Simulation summary

formula & symmetry & case & method & remark & result & expt. \\
\hline
Zn3Se2S & I-4m2 & - & PET-MAD-S 1.6 (machine-learned potential) & - & bulk modulus K 65 GPa & - \\
SrMn2F6 & C2/m, #12 & (010) slab, 6.1 Å thick layer & GGA-PBEsol & not the ground state & electron affinity (EA) 2.25 eV & - \\
MgZr3 & P4/mmm, #123 & - & r²SCAN & - & density of states within about 0.4 eV of the Fermi energy 0.924 states/eV per atom & - \\
W2As3 & C2/m, #12 & Zn_W defect (8-fold site), 1 out of 12 & HSE & - & substitutional energy 1.70 eV & - \\
ordered Hf0.5Zr0.5Ni2 & F-43m, #216 & Hf_Ni^{0} defect, simulation box of 24 atoms & r²SCAN & - & average displacement of first-nearest-neighbor atoms away from the defect site 0.042 Å; maximum host-atom displacement 0.152 Å & - \\
Hf3SnN2 & P63/mmc & - & vdW-DF3-opt2 & - & density of states within about 0.4 eV of the Fermi energy 0.290 states/eV per atom & - \\
SrFe2In3 & Cmcm, #63 & - & HSE & not the ground state & density of states within about 0.4 eV of the Fermi energy 0.354 states/eV per atom; electron spin polarization in an energy window around EF -31.42 %; largest local magnetic moment (spin contribution) 3.050 μB & - \\
CuHf2Bi3 & P-4m2 & Sb substituting for Bi (8-fold site), 1 in 12 & GGA-PBEsol & - & density of states within about 0.4 eV of the Fermi energy 0.581 states/eV per atom & - \\
In4SnTe5 & I4/mmm, #139 & - & optB88-vdW & - & density of states within about 0.2 eV of the Fermi energy 0.508 states/eV per atom & - \\
In2HfSe3 & P21/m, #11 & - & rev-vdW-DF2 & - & mean separation ⟨d⟩ between hafnium and its 6 closest neighbors 2.697 Å & - \\
Sr2SnP2 & Cmc21, #36 & - & DFT-LDA & - & electron band mass 0.30 m_e & - \\
Pd2PtGe2 & Cmc21 & (100) surface, 5.7 Å film & r²SCAN & - & average nearest-neighbor distance ⟨dNN⟩ 2.435 Å; film thickness measured between the outermost atomic centers 4.103 Å; separation of the closest pair of atoms 2.411 Å & - \\
Y2Si2O7 & P21/m & Se substituting for O (site 5 of 5), 1 in 28 & AK13 & - & computed maximum gap around the Fermi energy 5.677 eV; computed HOMO-LUMO energy gap ΔEHL 5.677 eV & - \\
double hexagonal close-packed iron(I) hydride & - & (11-20) slab, 5.2 Å thick layer & HSE & - & E_vac − EF 3.50 eV & - \\
Ga2Al4N5P & P3m1, #156 & - & vdW-DF2 & - & density of states within about 0.4 eV of the Fermi energy 0.044 states/eV per atom & - \\
SrPt4Ga2 & P42/mnm, #136 & B_i^{0} defect, 28-atom supercell, referenced to the pure elements & PET-OMAD-S (machine-learned potential) & - & formation enthalpy 0.83 eV & - \\
Fe25Ir2 & Immm & close pair & HISS & doubtful & net spin magnetic moment per cell 75.34 μB & - \\
InGa3Se3S & Pm, #6 & - & r2SCAN+D3(BJ) & - & average volume per atom 25.0 Å^3/atom & - \\
gamma-trititanium pentaoxide & C2/c, #15 & - & HSE & - & density of states within about 0.4 eV of the Fermi energy 0.273 states/eV per atom & - \\
CoAg2Al2 & Fmmm, #69 & - & EAM (force field) & - & average volume per atom 15.7 Å^3/atom & - \\
Pt5ZnAs & P4/mmm & P substituting for As, 1 in 4 & MACE-MPA-0 (machine-learned potential) & - & substitutional energy -0.61 eV & - \\
TiW5Cu2 & P-4m2, #115 & - & HSE & - & density of states within about 0.4 eV of the Fermi energy 0.760 states/eV per atom & - \\
HfTiMoNi & P4mm & (110) surface, 9.0 Å film & r²SCAN & - & average nearest-neighbor distance ⟨dNN⟩ 2.561 Å; film thickness measured between the outermost atomic centers 6.850 Å; separation of the closest pair of atoms 2.505 Å & - \\
CaY3Bi4 & P2/c, #13 & (010) slab, 8.8 Å thick layer & r²SCAN & - & surface energy 0.76 J/m^2 & - \\
TiVO4 & Pmma, #51 & - & r2SCAN+rVV10 & - & density of states within about 0.4 eV of the Fermi energy 0.228 states/eV per atom; electron spin polarization in an energy window around EF 99.57 %; largest local magnetic moment (spin contribution) 0.912 μB & - \\
Ca2RhPt3Si4 & C222, #21 & As_Si defect (site 3 of 3), 1 out of 12 & GGA-PBEsol & - & substitutional energy 0.56 eV & - \\
Ta5Al3 & Fmmm, #69 & Sn_Ta defect (14-fold site), 1 out of 20 & r2SCAN+rVV10+SOC & - & density of states within about 0.4 eV of the Fermi energy 0.426 states/eV per atom & - \\
geikielite (magnesium titanium trioxide) & - & Ag_Ti defect, 1 out of 8 & LC-ωPBE & doubtful: the run may have ended in a false, metastable or unconverged electronic or spin state & computed maximum gap around the Fermi energy 2.856 eV; computed HOMO-LUMO energy gap ΔEHL 0.000 eV & undoped MgTiO3 (R-3): band gap = 3.7 eV (298 K) \\
TiCu3O4 & Cm & (010) surface, 4.4 Å film & r²SCAN & - & E_vac − EF 5.10 eV & - \\
PtZn2Al & P63/mmc, #194 & Vac_Al^{0} defect, simulation box of 32 atoms & GGA-PBEsol & - & density of states within about 0.4 eV of the Fermi energy 0.268 states/eV per atom & - \\
SrIn8 & I4/mmm, #139 & - & HSE & - & computed VBM–CBM gap 0.00 eV & - \\
Sc4In3N7 & R3, #146 & - & rSCAN & - & E_form -1.21 eV/atom & - \\